Computed values

monoclinic CoSnAs (P21/c) by DFT (r2SCAN) => heat of formation -0.07 eV atom⁻¹
NdNi2Sn2 (I4/mmm) by DFT (r2SCAN) => heat of formation -0.50 eV atom⁻¹
rhombohedral La8Co3 (R-3) by DFT (r2SCAN) => heat of formation 0.04 eV atom⁻¹
Sc6MgCo2 (Immm) by DFT (r2SCAN) => heat of formation -0.10 eV atom⁻¹
monoclinic Cs3InV2Cl9 (C2/m) by r2SCAN+U+rVV10 => heat of formation -1.79 eV atom⁻¹
Ba4TaAs4 (P42/nmc) by r2SCAN+rVV10 => heat of formation -1.17 eV atom⁻¹
Li2Ca2Si5O13 (P-1) by DFT (r2SCAN) => heat of formation -3.06 eV atom⁻¹
KNaBe2F6 (C2/c) by DFT (r2SCAN) => heat of formation -3.36 eV atom⁻¹
tetragonal PdAu2Bi (P4/mmm) by DFT (r2SCAN) => heat of formation -0.02 eV atom⁻¹
HfZrFeCo (F-43m) by DFT (r2SCAN) => heat of formation -0.23 eV atom⁻¹
tetragonal Fe3B2 (P4/mbm) by DFT (r2SCAN) => heat of formation -0.25 eV atom⁻¹
orthorhombic TaW2Mo (Immm) by DFT (r2SCAN) => heat of formation -0.12 eV atom⁻¹
tetragonal ScV2 (I4/mmm) by DFT (r2SCAN) => heat of formation 0.10 eV atom⁻¹
rhombohedral NaAgPb2Br6 (R3) by r2SCAN+rVV10 => heat of formation -1.04 eV atom⁻¹
triclinic C12H22Cl2CoN2O12 (P-1) by r2SCAN+U+rVV10 => heat of formation -0.69 eV atom⁻¹
tetragonal Ce5Tl3 (I4/mcm) by DFT (r2SCAN) => heat of formation -0.36 eV atom⁻¹
Na6CdO4 (P42/nmc) by DFT (r2SCAN) => heat of formation -1.37 eV atom⁻¹
triclinic C14H7F4NO (P-1) by r2SCAN+rVV10 => heat of formation -0.33 eV atom⁻¹
orthorhombic KNpF4 (Cmmm) by DFT (r2SCAN) => heat of formation -3.79 eV atom⁻¹
tetragonal Pd7Ge2Sb (I4/mmm) by DFT (r2SCAN) => heat of formation -0.45 eV atom⁻¹
monoclinic RbNI (P21/c) by r2SCAN+rVV10 => heat of formation -1.11 eV atom⁻¹
rhombohedral K2Zn(SeO3)2 (R-3m) by DFT (r2SCAN) => heat of formation -1.44 eV atom⁻¹
tetragonal Sr2PdCu4Si3 (P-4m2) by DFT (r2SCAN) => heat of formation -0.33 eV atom⁻¹
monoclinic Ba5Zr2N6 (C2/c) by DFT (r2SCAN) => heat of formation -1.09 eV atom⁻¹